Simulation summary

- reaction Ru(C6H6)(tmm)* → Ru(tmm)* + C6H6* on Ru(0001) precovered with 7.5 CO per nm², 1.59 nm² cell, tmm: trimethylenemethane: RPBE//rev-vdW-DF2 (remark: any barrier to entering the layer is left out; DFT didn't follow the whole path) energy of the transition state relative to the gas-phase reactant 2.23 eV
- solid Bi(C3H5O)3 (C3H5O has SMILES C=CC[O-]), molecules joined by long bonds, space group P-1, 8 formula units per primitive cell, an ordered model of a disordered crystal: r2SCAN-D4//rev-vdW-DF2 (remark: the same calculation in rev-vdW-DF2 missed its lab check on differences between like compounds) static sublimation energy (no vibrations) 164.5 kJ/mol, sublimation enthalpy at 298 K (estimated as the static energy minus 2RT) 159.5 kJ/mol, D4 dispersion part of the static sublimation energy 59.5 kJ/mol
- 4H-SiC, substitutional O impurity at the C site adjacent to a Si-on-C antisite, 4H polytype, charge +1, spin 1/2, on the hexagonal site of C and the quasi-cubic site of C, about Cs symmetry, nucleus: C with 4 Si at 1.88 to 1.89 Å, 4.64 Å from the atom with the most spin: r2SCAN on HSE06 geometries (remark: this charge is never the stable one; in a test radical the isotropic part was over 25% off the all-electron value) isotropic ¹³C hyperfine coupling a 17.1 MHz, axial ¹³C hyperfine coupling b (A∥ = a + 2b) 1.45 MHz
- interstitial O near the orthorhombic Hf0.5Zr0.5O2(100)/amorphous SiO2 interface, 0.4 Å into the orthorhombic Hf0.5Zr0.5O2 from interface 2, bonded to 1 Hf + 1 Si + 1 Zr at charge +2, bonded to 1 Hf + 1 Si + 1 Zr at charge -2: HISS (remark: one site in one model; a metastable level in HSE06; the defect moves or rebonds away from this site; the same calculation in HSE06 missed its lab check) transition level above valence band of orthorhombic Hf0.5Zr0.5O2 (0/-1) 4.04 eV, transition level above valence band of orthorhombic Hf0.5Zr0.5O2 (-1/-2) 1.99 eV
- clean Cu2O(111) surface, C atom (bonded to H, 2 C and Ru; one of 6 alike) of intact adsorbed Ru(EtCp)2, surface concentration Γ = 0.81 nm⁻²: r2SCAN+rVV10 (remark: another termination may be more stable; the surface is metastable, as it has a lower form) bond length C-H 1.08 Å, shortest bond length C-C 1.42 Å, longest bond length C-C 1.43 Å, bond length C-Ru 2.20 Å, height above the adsorbate-free surface's top heavy atom 2.6 Å
- Ga dangling bond (backed by two As and one O) with added F near the interface of Al2O3 on Ga-terminated GaAs(001), distance into GaAs from interface 1: 0.7 Å (upper cation-terminated (001) face of GaAs, Al2O3 overlayer): DFT-r2SCAN (remark: one site in one model; the site was built around H, so may be tight; a lower structure may be missing; the passivant also bonds to other atoms; not checked against measurements) binding energy (positive if bound) relative to a free F atom (charge 0 before and after) 5.97 eV, binding energy (positive if bound) relative to a free F atom (Fermi level at the VBM of GaAs) 5.19 eV, binding energy (positive if bound) relative to a free F atom (Fermi level at mid-gap of GaAs) 5.62 eV, binding energy (positive if bound) relative to a free F atom (Fermi level at the CBM of GaAs) 5.97 eV
- amorphous 1:3:6 indium-gallium-zinc oxide, O atom (neighbours Ga at 1.90 Å (which has 4 O), Zn at 1.97 Å (4 O), Zn at 2.03 Å (3 O), In at 2.17 Å (5 O); 2.61 Å from the defect) at an O vacancy (charge 0; the missing O was bonded to 1 Ga and 3 Zn; nearest metals Ga at 1.6 Å, Zn at 1.7 Å, Zn at 1.8 Å, Zn at 2.7 Å and Zn at 3.0 Å): r2SCAN ΔSCF (remark: not checked against measurements; a learned potential made the glass) core-level O 1s binding-energy shift (relative to its element's mean in the defect-free film) 0.80 eV
- SiO2 on (001)-oriented Si, Si atom (bonded to 1 H at 1.45 Å, 1 O at 1.66 Å and 2 Si at 2.34 to 2.36 Å; bonded to the added H; 0.7 Å into the Si from the interface) at a regular Si-Si bond with added 2 H (charge 0; 1.2 Å into the amorphous SiO2 from the interface) in a stack: PBEsol ΔSCF on HSE06 geometries (remark: atoms' shifts narrowly missed their lab check; one small model of the interface; the frozen core made Si's shifts 12% too large in test molecules) core-level Si 2p binding-energy shift (relative to the same atom without the defect) -0.09 eV, initial-state part of the Si 2p shift (relative to the same atom without the defect) -0.22 eV, final-state (screening) part of the Si 2p shift (relative to the same atom without the defect) 0.13 eV
- the gas-phase addition WOF4 + HF → W(OH)F5: PBE0-D3(BJ)//ωB97X-D3(BJ) (remark: not checked against measurements) reaction enthalpy at 298 K -40.7 kJ/mol
- rhombohedral YOF (R-3m, rhombohedral), substitutional Fe impurity at the Y site: r2SCAN with HSE06 band edges (remark: less sure for a partly filled d or f shell; a charge may not be stable; an unsure finite-size correction; the carriers may be the host's own; the host's gap may be too narrow; this method missed its lab check) transition level above valence band (-2/-3) 6.38 eV, transition level below conduction band (-2/-3) 0.26 eV
- non-crystalline In-Ga oxide of metal composition In:Ga = 1:2, Ga atom (bonded to 5 O; 3.77 Å from the defect) at an O vacancy with one H 3.6 Å away (charge -1; as H on metal; the missing O was bonded to 1 In and 2 Ga; the metals nearest to the vacant site are In at 1.5 Å, Ga at 1.7 Å, In at 2.5 Å, Ga at 3.0 Å and Ga at 3.3 Å): DFT-r2SCAN (remark: not checked against measurements; a learned potential made the glass; metals trap two of the electrons, and in HSE06 such forms are almost never as stable as charge +1; without the cell's charged background, about 0.2 eV higher per unit of positive charge; with the core hole its sign may differ) initial-state Ga 1s binding-energy shift (relative to its element's mean in the defect-free film) -0.21 eV, initial-state Ga 1s binding-energy shift (relative to the same atom without the defect) 0.23 eV
- ZnO, substitutional Te impurity at the O site, global-minimum configuration found for each charge state: DFT-r2SCAN (remark: not checked against measurements) relaxation volume (charge +1, Fermi level at the valence band top) 22.3 Å³, relaxation volume (charge +1, Fermi level at the conduction band bottom) 23.9 Å³, slope of the formation energy with tensile biaxial strain in the (001) plane (charge +1, Fermi level at the valence band top) -224 meV/%, slope of the formation energy with tensile strain under uniaxial stress along [100] (charge +1, Fermi level at the valence band top) -59 meV/%